Crystal; Space group; System; Functional; Remark; Result; experimental value
ZnS; P3m1; (11-20) surface, ending in ZnS over ZnS, from the bulk band edges; DFT-HSE06; -; ionisation energy 6.76 eV; ZnS (phase not stated): ionisation energy 7.5 eV (photothreshold)
PrCuPb; P63/mmc; (11-24) surface, ending in PrCuPb over PrCuPb; DFT-r2SCAN; -; "outward relaxation of surface Cu atoms relative to the slab center -0.67 angstrom; outward relaxation of surface Pb atoms relative to the slab center 0.07 angstrom; outward relaxation of surface Pr atoms relative to the slab center -0.15 angstrom"; -
TlBiS2; R-3m; interstitial S, in the growth that favours it most; r2SCAN+rVV10 with HSE06 band edges; -; defect formation energy of the -2 charge state for EF at the valence band edge 2.72 eV; -
hexagonal perovskite Ba5Ta4O15; -; N-for-O substitution, Wyckoff 3e, x = 0.5, y = 0, z = 0; DFT-HSE06; -; "(+1/0) charge transition level above the VBM 1.23 eV; (+1/0) charge transition level below the CBM 3.30 eV; (0/-1) charge transition level above the VBM 1.56 eV; (0/-1) charge transition level below the CBM 2.97 eV"; -
Sr2RhF8 (20-1); C2/m; F-terminated, with F and Sr beneath, from the bulk band edges; DFT-r2SCAN; -; electron affinity 7.70 eV; -
La3GaO6; Cmc2_1; Cr-for-Ga substitution; r2SCAN with HSE06 band edges; -; "zero-phonon transition energy for hole capture by the q = 0 defect 3.44 eV; lattice reorganization energy λ (h⁺ capture, initial q = 0) 1.25 eV; average vibrational quantum for hole capture by a center of charge 0 68 meV; lower-bound estimate of the Huang–Rhys parameter S for hole trapping in charge state 0 18.4; ΔEb (classical, nonradiative hole capture, q = 0) 0.95 eV; luminescence peak if a centre of charge 0 captures a hole radiatively 2.18 eV"; -
In2Ti2O7; C2/m; Nb-for-Ti substitution; DD-RSH-CAM; further charges may be stable; "(+1/0) charge transition level above the VBM 5.08 eV; (+1/0) charge transition level below the CBM 1.07 eV"; -
Zn3BeSe4; P-43m; N on Se's site, in the growth that favours it most; r2SCAN with HSE06 band edges; -; formation energy with the Fermi level at midgap 2.15 eV; -
Ag2GeO3; P2_12_12_1; native Ag interstitial, host decomposition products as atomic reservoirs; r2SCAN with HSE06 band edges; -; formation energy with the Fermi level at midgap 1.06 eV; -
In0.369Al0.631P; F-43m; random alloy; r2SCAN+rVV10; -; "alloy mixing energy E_mix 9.8 meV/atom; interaction parameter Ω 0.084 eV per shared site; density 3.39 g/cm³; excess volume relative to Vegard's law -0.4 %"; -
Sr3Fe2O5 (110); Cmmm; terminated by half a layer of Sr, with O, Sr and O beneath; r2SCAN+U; -; direction-averaged surface stress (tensile positive) 1.1 N/m; -
Mg3WN4; Pmn2_1; N-on-W antisite defect; r2SCAN with HSE06 band edges; -; "(+3/+2) charge transition level above the VBM 0.99 eV; (+3/+2) charge transition level below the CBM 3.84 eV; (0/-1) charge transition level above the VBM 2.61 eV; (0/-1) charge transition level below the CBM 2.21 eV"; -
theta-TaN; P-6m2; dilute Ni dopant; DFT-r2SCAN; "it replaces Ta; with a chemical potential of -1.59 eV for the replaced atom"; solution energy relative to the elemental solute 2.18 eV; -
CsCl-type LaCd; Pm-3m; (100) surface, ending in half a plane of Cd over La; DFT-r2SCAN; -; outward relaxation of surface Cd atoms relative to the slab center -0.06 angstrom; -
cubic Laves phase YIr2 (100); -; terminated by half a layer of Y, with 2 Ir beneath; DFT-r2SCAN; -; surface energy 2.11 J/m2; -
CsOH; Pnma; self-trapped electron; DFT-r2SCAN; no self-trapped carrier was found; trapping energy 0.00 eV; -
Sr5In3; I4/mcm; (101) surface, ending in Sr over In; DFT-r2SCAN; -; electron work function 2.70 eV; -
ordered Sr0.5Ca0.5Te0.5Se0.5; R3m; N-for-Te substitution; r2SCAN+rVV10 with HSE06 band edges; further charges may be stable; emission FWHM at 300 K for electron capture in charge state 0 0.45 eV; -
SrNb2V2O11; Cm; missing O atom, at (0.47, 0.26, 0.74) on the 4b Wyckoff position; DFT-HSE06; "further charges may be stable; By its imaginary polar vibration the perfect crystal would distort at 0 K, and these numbers are for the undistorted form"; "(+2/+1) charge transition level above the VBM 3.12 eV; (+2/+1) charge transition level below the CBM 0.58 eV"; -
Ba2HfO4 (100); I4/mmm; Ba2HfO4-terminated, with Ba2HfO4 beneath, from the bulk band edges; DFT-HSE06; -; ionisation energy 4.88 eV; -
NdBi2O4Br; P4/mmm; missing Br atom, under the most favorable growth conditions for the defect; r2SCAN with HSE06 band edges; -; formation energy with the Fermi level at midgap -0.58 eV; -
Y4GeO8; Pnma; (100) surface, ending in 2 O over Y and Ge, from the bulk band edges; DFT-r2SCAN; -; ionisation energy 5.96 eV; -
BaAg5In; Pnma; neutral missing In atom, in the indium-rich limit; DFT-r2SCAN; ends as Ag on In's site beside a vacancy of Ag; "formation energy without structural relaxation 1.67 eV; variation of the total magnetic moment 0.0 Bohr magnetons"; -
ordered Ba1.5Sr1.5SbN; P6_3/mmc; La-for-Ba substitution; DFT-HSE06; -; "(+1/0) charge transition level above the VBM 1.34 eV; (+1/0) charge transition level below the CBM 0.00 eV"; -
K2NiZr2F12·6H2O (001); P2_1/c; H-terminated, with 2 F beneath, from the bulk band edges; DFT-HSE06; -; ionisation energy 8.54 eV; -
pyrochlore La2Hf2O7; -; Hf-on-La antisite defect; DFT-HSE06; -; "(+1/0) charge transition level above the VBM 5.00 eV; (+1/0) charge transition level below the CBM 0.98 eV; (0/-2) charge transition level above the VBM 5.12 eV; (0/-2) charge transition level below the CBM 0.86 eV; (-2/-3) charge transition level above the VBM 5.62 eV; (-2/-3) charge transition level below the CBM 0.36 eV"; -
α-quartz SiO2; P3221; Zr on Si's site next to interstitial Na; DFT-HSE06; the host may rearrange around Zr_Si–Na_i(-1); "metastable (0/-1) charge transition level above the VBM 6.15 eV; metastable (0/-1) charge transition level below the CBM 1.64 eV"; -
ordered CdSe0.5S0.5 (110); I-42d; Cd2SeS-terminated, with Cd2SeS beneath; r2SCAN+rVV10; -; "outward relaxation of surface Cd atoms relative to the slab center -0.49 angstrom; outward relaxation of surface Se atoms relative to the slab center 0.23 angstrom; outward relaxation of surface S atoms relative to the slab center 0.14 angstrom"; -
Ba0.743Pb0.257Se; Fm-3m; random-alloy phase; r2SCAN+rVV10; -; "alloy mixing energy E_mix 14.6 meV/atom; interaction parameter Ω 0.153 eV per shared site; density 5.68 g/cm³; excess volume relative to Vegard's law 0.3 %"; -
C; Fd-3m; interstitial Na; DFT-HSE06; further charges may be stable; free-to-bound emission linewidth at 300 K (hole capture in charge state 0) 0.71 eV; -
DyP5 (10-1); P2_1/m; terminated by 2 P, with DyP2 beneath; DFT-r2SCAN; -; surface energy 0.93 J/m2; -
hexagonal BaFeO3; -; -; DFT-r2SCAN; -; E_f -2.24 eV atom⁻¹; -